Computed values

Ni [Fm-3m], vanadium (V, which isn't a vacancy) on Ni's site next to a vacancy of Ni, in the lowest form on its migration path / RPBE (remark: this method missed its lab check) / Ω_rel -2.9 Å³